First-principles data

PBEsol+D3 predicts that monoclinic InBiSb₂Se₂Te₄ (space group Pm) (remark: doubtful: it includes the strain energy of another functional's geometry) has a mixing energy relative to BiSbSeTe₂ and InSbSeTe₂ in the Pm structure of 8.281 meV atom⁻¹.